When Be substituting for Ta in tantalum heminitride (P-31m, #162) is calculated with RPBE on r²SCAN geometries (remark: not checked against measurements), the solution energy of Be relative to bulk Be and bulk Ta is 2.06 eV.